Simulation summary

When the electron-induced dipolar dissociation of gaseous ZnF(NH2) into ZnF⁺ and NH2⁻ is calculated with PBE0-D3(BJ)//ωB97X-D3(BJ) (remark: not checked against measurements), the thermochemical threshold energy at 0 K is 12.35 eV.
When the gas-phase ion-pair formation e⁻ + Zn(MeCp) → Zn⁺ + MeCp⁻ + e⁻ is calculated with r²SCAN-D4//ωB97X-D3(BJ) (remark: not checked against measurements), the thermochemical threshold energy at 0 K is 8.56 eV.
When the gas-phase dissociative ionization e⁻ + Zr(MeCp)Me(OMe) → ZrMe(OMe) + MeCp⁺ + 2 e⁻ is calculated with ωB97M-V//ωB97X-D3(BJ) (remark: not checked against measurements; a ground state's spin is unsure), the thermochemical threshold energy at 0 K is 12.69 eV.
We ran CCSD(T)//ωB97X-D3(BJ) on the gas-phase dissociative ionization e⁻ + InMe3(PH3) → InMe2(PH3) + CH3⁺ + 2 e⁻ (remark: not checked against measurements) and found that its thermochemical threshold energy at 0 K is 12.60 eV.
When electron ionization of gaseous HfCl(OH)3 with neutral loss of HfCl(OH)2 to leave OH⁺ and 2 free electrons is calculated with r²SCAN-D4//ωB97X-D3(BJ) (remark: not checked against measurements), the thermochemical threshold energy at 0 K is 18.56 eV.
When electron-impact ion-pair formation from gas-phase TiBr3 giving TiBr2⁺ and Br⁻ is calculated with CCSD(T)//ωB97X-D3(BJ) (remark: not checked against measurements), the thermochemical threshold energy at 0 K is 8.56 eV.
When the gas-phase dissociative ionization e⁻ + InMe2(hfac) → InMe(hfac) + CH3⁺ + 2 e⁻ (hfac: hexafluoroacetylacetonato) is calculated with r²SCAN-D4//ωB97X-D3(BJ) (remark: not checked against measurements), the thermochemical threshold energy at 0 K is 12.68 eV.
We ran r²SCAN-D4//ωB97X-D3(BJ) on the gas-phase dissociative ionization e⁻ + RuMe2 → RuMe⁺ + CH3 + 2 e⁻ (remark: not checked against measurements; a ground state's spin is unsure) and found that its thermochemical threshold energy at 0 K is 9.76 eV.
We ran ωB97M-V//ωB97X-D3(BJ) on the gas-phase dissociative ionization e⁻ + TaCl3(OMe) → TaCl2(OMe) + Cl⁺ + 2 e⁻ (remark: not checked against measurements; spin-contaminated) and found that its thermochemical threshold energy at 0 K is 17.20 eV.
We ran B2GP-PLYP-D3(BJ)//ωB97X-D3(BJ) on the gas-phase dissociative electron attachment e⁻ + ZrCl3(dmp) → ZrCl2(dmp)⁻ + Cl (dmp: 3-dimethylaminopropyl) (remark: not checked against measurements) and found that its thermochemical threshold energy at 0 K is 4.54 eV.
When the gas-phase dissociative ionization e⁻ + MoCpH2 → MoH2 + Cp⁺ + 2 e⁻ is calculated with ωB97M-V//ωB97X-D3(BJ) (remark: not checked against measurements), the thermochemical threshold energy at 0 K is 11.81 eV.
We ran ωB97M-V//ωB97X-D3(BJ) on the gas-phase ion-pair formation e⁻ + SiMe2(NH2)2 → SiMe2(NH2)⁺ + NH2⁻ + e⁻ (remark: not checked against measurements) and found that its thermochemical threshold energy at 0 K is 9.62 eV.